DFT results

beryllium-doped germanium (Fd-3m) with a substitutional dopant concentration of 6.8×10²⁰ cm⁻³ (1.56 at.%), periodically doped with neutral impurities, r2SCAN cell parameters from before doping, excluding SOC, CB edge read at the L point by LAK on r2SCAN geometries (remark: not checked against measurements) => VBM energy of the doped crystal relative to the pristine VBM, after alignment at the host cores 0.151 eV, unfolded spectral weight of the valence band maximum 97 %, Be-projected weight of the valence-band edge 2.0 %, CBM energy of the doped crystal relative to the pristine CBM, after alignment at the host cores 0.092 eV, spectral weight retained by the conduction band edge 97 %, percentage contribution of beryllium to the conduction band minimum (CBM) 0.4 %
bare monoclinic-phase ZrO2(-111), reaction AlMe2(OiPr) → AlMe(OiPr)* + Me* (dissociative adsorption), 1.33 nm² supercell by r2SCAN+rVV10 => Al–O interatomic distance for the new bond in the product structure 1.78 Å, C–Zr interatomic distance for the new bond in the product structure 2.28 Å
orthorhombic TiSi2 (titanium disilicide) (Cmcm, #63), I bound to the Ti vacancy by r2SCAN+rVV10 on rescaled r2SCAN geometries (remark: not checked against measurements; the lowest interstitial has a host atom off its site, which may take a high barrier to reach; the small cell strains the interstitial, raising its energy) => common logarithm of the vacancy content per matrix atom that puts half of the I in I–vacancy complexes at 100 °C -44.6, common logarithm of the vacancy content per matrix atom that puts half of the I in I–vacancy complexes at 400 °C -24.9, common logarithm of the vacancy content per matrix atom that puts half of the I in I–vacancy complexes at 800 °C -15.8
initially bare Mo(110), then modified (added H: 4.8 per nm²), recoil ejection of MoH from the surface, kick along the outward normal to the group MoH as a whole with ligands that it shared with its neighbours, which has 10 Mo-Mo, 1 Mo-H and 2 H-Mo bonds to the surface and whose Mo lies 1.10 Å below the highest atom, 0.84 nm² cell at 0 K, one trajectory after a recoil of 7.958 eV by r2SCAN molecular dynamics => θ_exit (from the surface normal, as the Mo comes clear) 8 degrees, lateral kinetic energy of the Mo atom as it clears the surface 0.01 eV, substrate kinetic energy as the molybdenum atom escapes from the surface 0.26 eV, maximum substrate atom displacement at the moment of Mo escape 0.48 Å